A (0001)-oriented film of NbSi2 (niobium disilicide) (~9 Å thick) was studied in r2SCAN meta-GGA, where its work function equals 3.98 eV.
GaAl3P4 (P-43m) was studied in SevenNet-l3i5 (machine-learned potential), where its volume equals 20.8 Å³/atom.
The (001) surface plane of B1 lithium hydride (10.1 Å slab) was studied in PBEsol+D3(BJ) (remark: doubtful: it includes the strain energy of another functional's geometry), where its surface energy equals 0.77 J/m2.
A neutral B vacancy defect (site 2 of 2) in RuReB4 (P-6m2) (24 atoms per supercell, pure elements as reference) was studied in r2SCAN meta-GGA, where its defect formation energy equals 2.66 eV.
Sn at the Nb position in NbBiLi2O6 (R-3) (1-in-4 replacement) was studied in r2SCAN meta-GGA, where its net spin moment of the cell equals 1 μB and its largest spin moment on one atom equals 0.089 μB.
Y4TiNi3O12 (P-1) was studied in DFT (PBE), where its density of states within about 0.4 eV of the Fermi level equals 0.197 states/eV per atom, its spin polarisation near the Fermi level equals 13.52 %, its largest spin moment on one atom equals 1.368 μB and its energy of mixing from YTiO3 and YNiO3 in the Pnma structure equals -80.61 meV/atom.
The (010) surface plane of Ni2GeSi (Pmc21) (5.7 Å slab) was studied in r2SCAN meta-GGA, where its calculated band gap equals 0.00 eV.
Within vdW-DF-C09, N substituting for C in NbC (I4/mmm) (under +1.6% of biaxial strain in the (001) plane, 1 in 16) (remark: doubtful: it includes the strain energy of another functional's geometry) is found to have a substitution energy of -1.77 eV.
Si7Ge (P-43m) was studied in Tersoff (force field), where its bulk modulus equals 95 GPa.
C54-titanium disilicide was studied in MS2, where its density of states within about 0.4 eV of the Fermi level equals 0.340 states/eV per atom.
A neutral Li interstitial in HfZrSi2O8 (I-4m2) (36-atom cell) was studied in DFT (PBEsol) (remark: doubtful), where its net spin moment of the cell equals 1 μB.
Within HSE06@PBE, Cd2SeTe (P3m1) is found to have a calculated band gap of 0.97 eV.